{"compound": "cubic perovskite LaTiO3", "system": "biaxially strained by -1.2% in the (001) plane", "method": "WC", "DOS near EF (about ±0.2 eV) [states/eV per atom]": 0.384, "strain energy [meV atom⁻¹]": 4.095, "avg. in-plane stress (+ = tension) [GPa]": -4.892}